First-principles data

HSE06 gives orthorhombic CuVSe3 [#62] a calculated E_gap of 0.00 eV. r2SCAN+U predicts that tetragonal K2CoZrO4 [#82] has an atomic volume of 16.9 Å^3/atom. HSE06 gives hexagonal Sr3Ir(CN)3 [#176] a calculated minimum direct band gap of 1.95 eV. r²SCAN gives tetragonal HfNb4GeB2 [#140] a crystallographic density Dx of 9.08 g/cm3, an energy of cohesion of 6.62 eV/atom and a density of states at the Fermi energy of 0.59 per eV per atom. r²SCAN gives SrCaSi [Pnma] a formation energy of -0.55 eV/atom. r2SCAN+rVV10 predicts that monoclinic KNiO2 [#10] has a net spin moment of 0.00 Bohr magnetons per atom. r²SCAN predicts that orthorhombic Zr3B4 [#71] has a bulk elastic modulus of 197 GPa. r²SCAN gives BaPbTi2O6 [I4mm] an atomic volume of 13.0 Å^3/atom. r2SCAN+U predicts that orthorhombic La2MnO4 [#64] has a crystallographic density Dx of 6.40 g/cm3. r²SCAN gives orthorhombic KBeH3 [#62] a crystallographic density Dx of 1.29 g/cm3 and an energy of cohesion of 2.64 eV/atom. r2SCAN+D4 gives monoclinic SbF5 [#9] a net spin moment of 0.00 Bohr magnetons per atom. r²SCAN predicts that hexagonal TmIr3B2 [#191] (remark: 4f moments left out) has a net spin moment of 0.00 Bohr magnetons per atom. r2SCAN+U gives Li3Ni2O5 [C2] a calculated minimum direct band gap of 0.44 eV. optB86b-vdW predicts that trigonal Ca3InGeI5 [#156] has a net spin moment of 0.00 Bohr magnetons per atom. r2SCAN+rVV10 predicts that tetragonal La2O2Cl [#139] has a net spin moment of 0.00 Bohr magnetons per atom. HSE06 gives orthorhombic Li5CuSe3 [#44] a calculated E_gap of 3.17 eV. PBE predicts that Lu3HfIr4 [Im-3m] has an atomic volume of 18.6 Å^3/atom. r2SCAN+rVV10 gives Cu(IO3)2 [P21] a net spin moment of 0.00 Bohr magnetons per atom. an optimally tuned hybrid with spin-orbit coupling gives SrTi2O5 [Pmmn] a calculated E_gap of 5.70 eV. r2SCAN+rVV10 gives LaBi2O4I [P4mm] a net spin moment of 0.00 Bohr magnetons per atom. HSE06 predicts that trigonal Na2NiF6 [#150] has a calculated minimum direct band gap of 4.73 eV and a crystallographic density Dx of 3.00 g/cm3. r2SCAN+rVV10 gives rhombohedral LaI3 [#148] a formation energy of -1.70 eV/atom. In experiments on LaI3 (Cmcm), the formation enthalpy is -167.4 kcal/mol (298 K). HSE06 gives trigonal ArAs2 [#164] a calculated E_gap of 2.26 eV. r2SCAN+rVV10 predicts that monoclinic Pb3(CO3)2(OH)2 [#5] has a crystallographic density Dx of 7.05 g/cm3, a formation energy ΔEcp relative to the most competing phases of -16 meV/atom and an energy of cohesion of 4.91 eV/atom.